Within DFT-r2SCAN, NaAuSe2 [P21/c, No. 14] is found to have an Au-site V_zz of 20.6 ×10²¹ V/m² and an asymmetry parameter of the electric field gradient at Au of 0.22.
Y3RuIr2 [P-3m1, No. 164] was studied in DFT-r2SCAN, where its Ir-site V_zz equals 0.04 ×10²¹ V/m².
Within DFT-r2SCAN, Pd8PtZn2 [C2/m] is found to have a Pt-site V_zz of -2.35 ×10²¹ V/m² and an asymmetry parameter of the electric field gradient at Pt of 0.35.
Within DFT-r2SCAN, BaAuSeF [Cmme] is found to have an Au-site V_zz of -38.8 ×10²¹ V/m² and an asymmetry parameter of the electric field gradient at Au of 0.66.
HgCdTeSe [R3m, No. 160] was studied in r²SCAN+rVV10, where its Hg-site V_zz equals -0.09 ×10²¹ V/m², its asymmetry parameter of the electric field gradient at Hg equals 0.00, its size of the Hg NMR quadrupolar coupling C_Q equals 0.880 MHz and its highest Hg NQR frequency equals 0.440 MHz.
IrF4 [P212121, No. 19] was studied in DFT-r2SCAN, where its Ir-site V_zz equals -24.4 ×10²¹ V/m², its asymmetry parameter of the electric field gradient at Ir equals 0.17, its size of the Ir NMR quadrupolar coupling C_Q equals 482 MHz and its highest Ir NQR frequency equals 242 MHz.
Ba2PtAu6Zn [C2/m, No. 12] was studied in DFT-r2SCAN, where its Pt-site V_zz equals -20.0 ×10²¹ V/m² and its asymmetry parameter of the electric field gradient at Pt equals 0.79.
Within DFT-r2SCAN, MgHfPt2 [Cmcm, No. 63] is found to have a Hf-site V_zz of -9.94 ×10²¹ V/m².
Within DFT-r2SCAN, Ba8PtAg2In [P2/m, No. 10] is found to have a Pt-site V_zz of -10.0 ×10²¹ V/m² and an asymmetry parameter of the electric field gradient at Pt of 0.37.
Within DFT-r2SCAN, Cs3NaIrO4 [C2/c] is found to have an Ir-site V_zz of 53.7 ×10²¹ V/m² and an asymmetry parameter of the electric field gradient at Ir of 0.03.
Gd16Ir4In4O [F-43m] was studied in DFT-r2SCAN, where its Ir-site V_zz equals 27.4 ×10²¹ V/m², its asymmetry parameter of the electric field gradient at Ir equals 0.02, its size of the Ir NMR quadrupolar coupling C_Q equals 540 MHz and its highest Ir NQR frequency equals 270 MHz.
SrCa2Ir [Cmcm, No. 63] was studied in DFT-r2SCAN, where its Ir-site V_zz equals 7.53 ×10²¹ V/m², its asymmetry parameter of the electric field gradient at Ir equals 0.69, its size of the Ir NMR quadrupolar coupling C_Q equals 149 MHz and its highest Ir NQR frequency equals 80.1 MHz.